PET-OMat-S+D3(BJ) (machine-learned potential) predicts that YScAl2N4 [P4mm, #99] (remark: without LO-TO splitting) has a highest Γ-point phonon frequency of 806 cm-1.